{"compound": "zero-bias MIM junction of FE Hf0.5Zr0.5O2(001) (Pca2_1) with Ir(110) on both sides", "system": "8 cation planes thick, ordered alloy, fcc Ir strained to fit the film, abrupt single-domain model, polarization counted from cubic fluorite, polarized from bottom to top, with one O moved from the film's outermost layer into the electrode at the top interface, one per 79 Å², neutral cell", "method": "PBEsol with a finer k-mesh on r2SCAN+rVV10 geometries", "remark": "not checked against measurements; an electrode reconstructed; the defect is spread over several sites; an unfinished lab check has two electrodes in the wrong order", "net energy of relocating that O atom into the electrode [eV]": 4.96}
{"compound": "a shorted capacitor of polar (Pca21) Hf0.5Zr0.5O2 (001) between Co-ended CoSi2(001) electrodes", "system": "8 cation planes thick, ordered alloy, fluorite-type CoSi2 strained to fit the film, abrupt single-domain model, polarization counted from cubic fluorite, polarized from bottom to top, with one O moved from the film's outermost layer into the electrode at the bottom interface, one per 53 Å², neutral cell", "method": "r2SCAN+rVV10", "remark": "not checked against measurements; the electrode is strained by up to 5.1%; an unfinished lab check has two electrodes in the wrong order", "net energy of relocating that O atom into the electrode [eV]": 2.77}
{"compound": "ferroelectric orthorhombic (Pca2_1) Hf0.5Zr0.5O2(001) sandwiched between CoAl(110) electrodes under short-circuit conditions", "system": "8 cation planes thick, ordered alloy, CsCl-type CoAl strained to fit the film, abrupt single-domain model, polarization counted from cubic fluorite, polarized from bottom to top, with one O moved from the film's outermost layer into the electrode at the top interface, one per 79 Å², neutral cell", "method": "LDA on r2SCAN+rVV10 geometries", "remark": "not checked against measurements; the electrode is strained by up to 6.9%; an unfinished lab check has two electrodes in the wrong order", "net energy of relocating that O atom into the electrode [eV]": 2.52}
{"compound": "zero-bias MIM junction of FE Hf0.5Zr0.5O2(001) (Pca2_1) with Pt(110) on both sides", "system": "8 cation planes thick, ordered alloy, fcc Pt strained to fit the film, abrupt single-domain model, polarization counted from cubic fluorite, polarized from bottom to top, with one O moved from the film's outermost layer into the electrode at the bottom interface, one per 79 Å², neutral cell", "method": "r2SCAN+rVV10", "remark": "not checked against measurements; the electrode is strained by up to 5.7%; an electrode reconstructed; the defect is spread over several sites; an unfinished lab check has two electrodes in the wrong order", "net energy of relocating that O atom into the electrode [eV]": 2.21}